Calculated properties

Q: What does HSE06 + spin-orbit coupling give for electrons in GeBr2F10 (space group P21/c)?
A: The peak τ-scaled power factor σS²/τ at 300 K is 5.1 ×10¹⁰ W/(m K² s), the peak τ-scaled power factor σS²/τ at 600 K is 11 ×10¹⁰ W/(m K² s) and the peak τ-scaled power factor σS²/τ at 900 K is 14 ×10¹⁰ W/(m K² s).

Task: estimate the DFT (r2SCAN) result for Ga$_{4}$SrO$_{7}$ (space group Pmn2$_{1}$).
Answer: vibrational Helmholtz energy A$_{vib}$ at 50 K 67 meV atom⁻¹, vibrational Helmholtz energy A$_{vib}$ at 100 K 64 meV atom⁻¹, vibrational Helmholtz energy A$_{vib}$ at 200 K 53 meV atom⁻¹, vibrational Helmholtz energy A$_{vib}$ at 298 K 34 meV atom⁻¹, vibrational Helmholtz energy A$_{vib}$ at 600 K -60 meV atom⁻¹ and vibrational Helmholtz energy A$_{vib}$ at 1000 K -239 meV atom⁻¹

Q: What does r2SCAN and r2SCAN+rVV10 give for C5H9N2O8Y (space group C2221)?
A: The static ε$_{r}$ is 6.0.

Q: What does DFT (r2SCAN) give for lithium hexafluorobismuthate (space group R$\bar{3}$)?
A: The distance between the nearest bismuth and fluorine atoms is 2.00 Å and the distance between the nearest lithium and fluorine atoms is 2.01 Å.